Computed values

Q: What does r2SCAN give for the Si_La–Zr_La pair in A-La₂O₃ (charge +2, C1 but nearly Cs symmetry, local vibrational mode: the 3rd highest of 4 found about its light atoms, mainly a stretch of O-Si) (remark: its lab check passed, but had no case like this)?
A: The harmonic vibrational frequency is 818 1/cm, the harmonic frequency with the defect's ²⁸Si replaced by ³⁰Si is 814 1/cm and the harmonic vibrational frequency with ¹⁸O substituted for ¹⁶O at an O site 1.67 Å from the defect Si atom is 790 1/cm.

Task: estimate the PBEsol result for rock salt GaN with Mg on 12.5% of the cation sites and Sn on 12.5% of the cation sites (stress-free, one quasi-random Ga36Mg6Sn6N48 cell) (remark: the same calculation in r2SCAN+rVV10 missed its lab check).
Answer: ΔE relative to wurtzite 600.9 meV per formula unit

Q: What does HSE06 on r²SCAN geometries give for a Zn atom (bonded to 4 O; 3.47 Å from the defect) at an O vacancy holding one H (charge -1; as H on metal; the missing O was bonded to 2 In and 2 Zn; nearest metals Zn at 1.9 Å, In at 2.1 Å, Zn at 2.7 Å, In at 3.0 Å and Ga at 3.2 Å) in amorphous indium gallium zinc oxide with an atomic ratio of In:Ga:Zn = 1:1:2 (remark: such values missed their lab check; a learned potential made the glass; metals trap two of the electrons, and in HSE06 such forms are almost never as stable as charge +1)?
A: The zinc-67 quadrupolar coupling C_Q is -31.6 MHz.

Q: What does optB88-vdW on rev-vdW-DF2 geometries give for an ordered monolayer of the amine C12H27N (R-NH2 → RNH2*, R = dodecyl) on bare Rh(111) surface (Γ = 4.02 molecules nm⁻², 1/cell) (remark: not checked against measurements)?
A: The SAM formation energy per molecule vs the unfunctionalized surface and gas-phase precursor (negative if exothermic) is -2.48 eV.